Calculated properties

Compound & Case & Functional & Remark & Activation energy for permeation, from the gas phase to the top of the easiest path through the glass [eV] & Activation energy for diffusion, from the most stable site to the top of the easiest path through the glass [eV] \\
\hline
SiO$_2$ in a low-density amorphous state & one NO molecule, at one cell's bottleneck, in a ring of 9 Si and 9 O atoms, centred 2.59 Å from the nearest atom of the undisturbed glass, closest contact O to O 2.72 Å & rev-vdW-DF2 on r2SCAN+rVV10 geometries & not checked against measurements; the glass is a bond-switching model; the search can miss sites where the gas takes an electron or reacts & -0.06 & 0.19 \\